DFT results

* HfTiO4 [I41/a], electrons: HSE06+SOC thermoelectric power at 600 K and a carrier density of 1e+18 cm⁻³ -805 μV K⁻¹, thermoelectric power at 600 K and a carrier density of 1e+19 cm⁻³ -607 μV K⁻¹, thermoelectric power at 600 K and a carrier density of 1e+20 cm⁻³ -408 μV K⁻¹, thermoelectric power at 600 K and a carrier density of 1e+21 cm⁻³ -212 μV K⁻¹
* Mg3NF3 [Pm-3m], holes: HSE06+SOC max. power factor/τ (T = 300 K) 15 ×10¹⁰ W/(m K² s), max. power factor/τ (T = 600 K) 39 ×10¹⁰ W/(m K² s), max. power factor/τ (T = 900 K) 59 ×10¹⁰ W/(m K² s)
* cubic TaPtAl [F-43m, no. 216]: r2SCAN phonon cutoff frequency 327 cm^-1, highest zone-center longitudinal optical phonon frequency 296 cm^-1, mean vibrational frequency 196 cm^-1, Debye temperature from the mean lattice vibrational frequency 377 K, largest gap in the vibrational density of states (VDOS) 85 cm^-1, zero-point vibrational energy 36.5 meV/atom
* In2S [P31m]: r2SCAN+SOC (remark: The undoped crystal's own electrons and holes change the coefficient by 10 μV/K or more up to 10²⁰ per cm³ at 300 K, up to 10²⁰ at 600 K and up to 10²¹ at 900 K, and the second set's often at heavier doping and lower temperature too. Those values hang on the overlap, and on giving electrons and holes the same relaxation time. r2SCAN can close a real gap. HSE06 gives these bands no gap) ratio of electrical conductivity to relaxation time at 300 K without doping 35 ×10¹⁸ per Ω m s, ratio of electrical conductivity to relaxation time at 600 K without doping 41 ×10¹⁸ per Ω m s, ratio of electrical conductivity to relaxation time at 900 K without doping 52 ×10¹⁸ per Ω m s